| Crystal | Symmetry | System | Functional | Remark | Result |
|---|---|---|---|---|---|
| SrCuTeF | P4/nmm | - | DFT-r2SCAN | - | band center of the strongest IR absorption 266 cm^-1; intensity of the strongest infrared line 361 km/mol; sum of infrared (IR) band intensities 933 km/mol; ω_LO,max 353 cm^-1 |
| sulvanite-type Cu₃NbSe₄ | - | 300 K | DFT-r2SCAN | - | lattice contribution to the thermal conductivity 5.6 W/mK; monoisotopic lattice thermal conductivity 5.7 W/mK; phonon thermal conductivity for a grain size of 100 nm 2.8 W/mK; lattice component of thermal diffusivity 3.3 mm²/s; C_V/V 1.72 MJ/(m³ K); heat-capacity-weighted anharmonic linewidth (% of frequency) 1.6 |
| BaLaAlO₄ | P2₁2₁2₁ | - | DFT-r2SCAN | signs depend on the cell's orientation | d14 coefficient for second-harmonic generation -0.94 pm/V |
| ScZr3Sb2 | I4mm | at 300 K | DFT-r2SCAN | - | median mean free path of heat-carrying phonons 27 nm; median v_g (heat carriers) 2.5 km s⁻¹; τ_median of heat-conducting phonons 10 ps |
| La₃BeSbS₇ | P6₃ | 300 K | DFT-r2SCAN | - | a-axis lattice thermal conductivity of a single 100 nm grain 0.82 W/mK; single-grain lattice thermal conductivity κ_l (b axis, 100 nm grain) 0.82 W/mK; κ_L along c in a single 100 nm grain 1.1 W/mK |
| Co₂Pt₃Cu | P4/mmm | - | DFT-PBEsol | - | electrical resistivity along the a axis at 300 K 4.5 uOhm cm; resistivity ρ_c at T = 300 K 5.9 uOhm cm |
| RbSbS₂ | P-1 | p-type carriers | HSE06+SOC | - | thermopower at 300 K for a doping level of 1e+18 cm⁻³ 693 μV K⁻¹; thermopower at 300 K for a doping level of 1e+19 cm⁻³ 495 μV K⁻¹; thermopower at 300 K for a doping level of 1e+20 cm⁻³ 299 μV K⁻¹; thermopower at 300 K for a doping level of 1e+21 cm⁻³ 113 μV K⁻¹ |
| VWMo | I4mm | - | DFT-r2SCAN | - | Drude plasma energy 6.9 eV; Fermi velocity v_F (rms) 0.84 ×10⁶ m/s; logarithmic moment ω_ln of the Eliashberg function 23 meV; Allen–Dynes root-mean-square phonon frequency ω_2 26 meV; λ⟨(ħω)²⟩ 130 meV²; phonon energy at which the cumulative electron-phonon coupling λ(ω) reaches half its total 26 meV |